r2SCAN-D4//PBE0-D3(BJ) gives the gas-phase reaction In(thd) → In + thd (thd: 2,2,6,6-tetramethyl-3,5-heptanedionato) (remark: not checked against measurements; spin-orbit coupling is treated only roughly) a bond dissociation enthalpy at 298 K of 381.6 kJ/mol.
PBE0-D3(BJ)/SMD//B3LYP-D4 predicts that GeH2(SiH3)-SiH3 + NH4⁺/F⁻ (aqueous Ge–Si cleavage, SiGe cluster model) (with 3 extra waters treated explicitly, 1 mol L⁻¹ preassembled etchant, direct pathway involving no adduct) (remark: this method missed its lab check; ωB97M-V's barriers for Ge and SiGe are far above those from measured etch rates) has an overall free-energy barrier ΔG‡ (25 °C, largest climb from the reactants or any earlier minimum) of 175.8 kJ/mol and a log10 of the Eyring rate constant per bond (s⁻¹) at 25 °C and 1 M preassociated etchant of -18.0.
DFT (r2SCAN) gives polar orthorhombic (Pca21) ZrO2 ((011) film at +3% biaxial strain, single domain, axis 1 the long one and 3 along the polarization as counted from fluorite) (remark: not checked against measurements) an e33 of -2.23 C/m2, an e31 of -4.69 C/m2, an e32 of -2.76 C/m2, an e15 of -0.79 C/m2 and an e24 of 0.58 C/m2.
scalar-relativistic r2SCAN gives the manganese–technetium neutral-atom pair in isolation (lowest-energy electronic state found) a highest occupied molecular orbital energy at a separation of 0.25 Å of -4.58 eV, a highest occupied molecular orbital energy at a separation of 0.3 Å of -7.33 eV, a highest occupied molecular orbital energy at a separation of 0.35 Å of -7.18 eV, a highest occupied molecular orbital energy at a separation of 0.4 Å of -5.75 eV, a highest occupied molecular orbital energy at a separation of 0.45 Å of -4.02 eV and a highest occupied molecular orbital energy at a separation of 0.5 Å of -3.56 eV.
hybrid DFT (HSE06) gives MgAg2In (space group Fm-3m) (remark: not checked against measurements; the lattice has imaginary phonons at 295 K in one or more functionals) a spin-summed Fermi surface area of 25.1 Å⁻², a ⟨vF⟩ of 15.8 ×10⁵ m/s and a Fermi-level DOS per atom of 0.186 states/(eV atom).
DFT (PBEsol) gives Lu/Nb co-substituted ZrO2 (monoclinic, P21/c) with cation fractions of 6.25% and 6.25%, respectively (stress-free, Zr28Lu2Nb2O64 SQS supercell, one configuration) (remark: not checked against measurements) a shortest cell edge in the pseudocubic setting of 5.126 Å, a pseudocubic lattice parameter bpc, with apc ≤ bpc ≤ cpc of 5.210 Å and a largest pseudocubic lattice parameter of 5.294 Å.
PBEsol (partly with r2SCAN force constants) + T-matrix and Boltzmann transport gives an O_N center in GaN (charge state +1, free-carrier scattering neglected, defect concentration 1 × 10²⁰ cm⁻³) (remark: the same calculation in r2SCAN missed its lab check on dopants that give free carriers; the defect's scattering is probably a little low) an in-plane (⊥ c) lattice thermal conductivity at room temperature of 186 W/m·K and a phonon thermal conductivity parallel to the c-axis at room temperature of 179 W/m·K.
DFT (r2SCAN) gives the V_Si–Ge_Si complex in Si (in the lowest-energy configuration along its migration path) (remark: a rival form or path lies close; this method missed its lab check) a minimum principal component of the elastic dipole tensor for q = 0 (positive = expansive) of -17.1 eV, an intermediate eigenvalue of the elastic dipole tensor in charge state 0 (positive for lattice expansion) of -16.9 eV and a maximum eigenvalue of the elastic dipole tensor Pij for q = 0 (positive = expansive) of 1.8 eV.
PBEsol on rescaled r2SCAN geometries (VASP) predicts that Sn on Sb's site at the intrinsic stacking fault on (111) in AlSb (space group F-43m) (charge -1, relative to its site in the bulk on the polar fault's lower-energy side) (remark: not checked against measurements; uncertain by about 0.005 eV from the potential step across the fault) has a relative energy of the site in a hexagonally stacked layer 0.5 Å from the fault centre towards the anion-terminated face of 0.008 eV, a relative energy of the site with local hexagonal stacking 3.1 Å from the fault midplane on the cation-face side of 0.005 eV and a segregation energy E_seg (negative if favorable) in locally cubic stacking, 4.0 Å from the fault center on the anion-face side of 0.004 eV.
B2GP-PLYP-D3(BJ)//ωB97X-D3(BJ) predicts that the gas-phase dissociative ionization e⁻ + BCl3(PH3) → BCl2(PH3)⁺ + Cl + 2 e⁻ (remark: not checked against measurements) has a thermochemical onset at 0 K of 10.48 eV.
PBEsol on HSE06 geometries gives a C dangling bond (backed by three Si) (charge -1; 0.7 Å into the 4H-SiC from the interface at the C face (000-1) of 4H-SiC; nearest its centre are C at 0.0 Å, Si at 1.8 Å and Si at 1.8 Å) in a stack of model 3 of a 4H-SiC slab with SiO2-covered polar surfaces (remark: atoms' shifts narrowly missed their lab check; one small model of the interface) a defect-induced C 1s BE shift in the initial-state approximation (one atom, 0.0 Å from the defect center) of -1.80 eV, a change in Si 2p binding energy on introducing the defect (initial-state model, 3-atom average at 1.8 Å from the defect centre) of -0.88 eV, an average initial-state C 1s BE shift due to the defect for the 5 atoms in the lower-valued of 2 groups 3.1 Å from its center of -0.59 eV, a mean initial-state C 1s core-electron binding energy shift (ΔCEBE) induced by the defect on 4 atoms lying 3.1 Å from its centre, the higher in value of 2 classes at that radius of -0.54 eV, a defect-induced O 1s BE shift in the initial-state approximation (one atom, 3.4 Å from the defect center) of -0.62 eV and a defect-induced Si 2p BE shift in the initial-state approximation (one atom, 3.4 Å from the defect center) of -0.55 eV.
harmonic transition-state theory on optB88-vdW//rev-vdW-DF2 gives the reaction Mo((CH3)3CN)2(N(CH3)2)2* → Mo((CH3)3CN)2(N(CH3)2)* + N(CH3)2* on Mo(110) precovered with 9.1 NH per nm² (A = 1.75 nm²) (remark: the same calculation in rev-vdW-DF2 missed its lab check on clean surfaces' barriers; it may split as it lands; the layer rearranges into a higher form than its reference, and a lower one may exist; may be too fast, as any rise to the separated fragments isn't counted) a log10 of the forward rate constant in s⁻¹ at 200 °C of -4.7, a log10 of the forward rate constant in s⁻¹ at 300 °C of -2.7 and a log10 of the forward rate constant in s⁻¹ at 400 °C of -1.4.
r2SCAN+rVV10//PBE0-D3(BJ) gives the gas-phase reaction Al(CH3CH(CH3)O)(CH3)2 → Al(CH3CH(CH3)O)(CH3) + CH3 (remark: not checked against measurements) an enthalpy of reaction at 298 K of 319.4 kJ/mol.
transition-state theory on optB88-vdW//r2SCAN+rVV10 gives trichloro(cyclopentadienyl)hafnium adsorbed on a full inhibitor layer of bis(dimethylamino)dimethylsilane (bound by SiMe2(NMe2)2 → SiC6H17N2* + ½ H2; 1.9 per nm²), less one molecule per cell, on clean (0001) surface of ruthenium (at a gas pressure of 10 Pa, in a 1.57 nm² simulation cell) (remark: not checked against measurements; with estimated vibrations) a lg θeq for molecular adsorption at 250 °C, with no reactions considered of 0.0.
hybrid DFT (HSE06) predicts that the V_O–N_O complex in monoclinic HfZrO4 (space group Pc, #7) (chemically ordered alloy, most stable configuration at every charge state) (remark: the supercell may bias an open shell's anisotropy; its two charges lie on unlike sites or axes; a charge isn't stable at this strain; not checked against measurements) has a (+1/0) charge transition level above the VBM at +2% biaxial strain in the (001) plane of 4.047 eV.
transition-state theory on ωB97M-V//r2SCAN+rVV10 predicts that H2 adsorbed on AlN(0001), with NH2 on three in four of the top Al atoms and NH3 on the rest, carrying the product of Ru(tmm)(CO)3 → Ru(tmm)(CO)2* + CO (1.00 nm² cell, gas at 10 Pa) (remark: not checked against measurements; the polar slab has an unscreened field; the precursor's own reaction is doubtful) has a lg θeq for molecular adsorption at 250 °C, with no reactions considered of -7.0.
HSE06//r2SCAN+rVV10 predicts that the reaction O(surface) + 2 HCl(g) → 2 Cl(surface) + H2O(g) on initially clean monoclinic HfO2(-111) with 0.8 O per nm² each replaced by 2 Cl (cell area 1.31 nm²) (remark: not checked against measurements) has an integral reaction energy at this coverage, averaged from zero coverage of -2.03 eV.
RPBE//rev-vdW-DF2 predicts that an adlayer of acac on Al-terminated θ-CuAl2(001) (1.46 nm² cell, acac: acetylacetonate) (remark: not checked against measurements) has an adlayer formation energy per adsorbate at 0.7 nm⁻², from CH4(g), H2O(g) and H2(g) of 4.67 eV.
hybrid DFT (HSE06) predicts that an O vacancy near an interface of the ZrO2/SiO2/Si(001) stack (a-SiO2 on the top Si(001) face, 2.2 Å into the SiO2 from interface 1, site coordination 2 Si) (remark: one site in one model) has a total spin magnetisation in charge state +2 of 0.00 μB and a shortest Si-Si distance across the vacancy in charge state +2 of 4.00 Å.
RPBE predicts that tetragonal Pt2CdZn (space group P4/mmm, #123) (remark: not checked against measurements) has a resistivity–mean free path product for transport along a, constant-λ approximation of 13.5 ×10⁻¹⁶ Ω m², a (ρ₀λ)_c, constant mean free path of 10.0 ×10⁻¹⁶ Ω m² and a product of bulk resistivity and electron mean free path, averaged over current directions, with constant mean free path of 12.1 ×10⁻¹⁶ Ω m².
LAK on r2SCAN geometries predicts that an In atom (bonded to 6 O at 2.10 to 2.41 Å) in amorphous In-Ga-Zn-O (In:Ga:Zn = 2:2:1) (quenched sample no. 8, free of defects) (remark: such values missed their lab check, which had only other elements; a learned potential made the glass; the sign means little, as η is near 1) has a C_Q(¹¹⁵In) of -136 MHz.
DFT (r2SCAN) gives a freestanding 3.04 nm (110) film of cubic NiAl (space group Pm-3m, #221) (slab of 15 atomic layers, ordered O adlayer (8.6 atoms/nm²) on the top surface, 300 K, transport along [001]) (remark: not checked against measurements) a conductance per unit width in the ballistic limit of 32.3 G₀/nm, a ballistic Landauer conductance per cross-sectional area G/A of 0.825 ×10¹⁵ S/m², a ballistic conductance per unit area normalised by its bulk value of 0.835, a σ/σ_bulk in the constant relaxation time approximation with τ = τ_bulk of 0.669 and a ballistic conductance normalised by that of the bare film for the same transport direction of 0.876.
HSE06 on r2SCAN geometries predicts that an O atom (bonded to 2 In and 1 Zn; 2.92 Å from the defect) at an O vacancy holding one H (charge +1; as H on metal; the missing O was bonded to 2 In, 1 Ga and 1 Zn; nearest metals In at 1.8 Å, Zn at 2.2 Å, Ga at 2.2 Å, In at 2.5 Å and Zn at 3.4 Å) in amorphous In-Ga-Zn-O (In:Ga:Zn = 1:3:6) (remark: such values missed their lab check; a learned potential made the glass; includes a lasting rearrangement of the glass) has a ¹⁷O NMR quadrupolar coupling parameter C_Q of 3.79 MHz.
hybrid DFT (HSE06) gives O_i defect in amorphous Ga-Zn oxide, cation ratio Ga:Zn = 1:2 (site forming a peroxide in charge state 0, one O bonded to Ga (1.95 Å) and two Zn (2.07 and 2.25 Å), the other to two Zn (2.07 and 2.09 Å)) (remark: a learned potential made the glass; not checked against measurements, and a related check on crystals missed; a single hole may be bound too weakly; one site in one model) a defect correlation energy U_eff of -0.25 eV.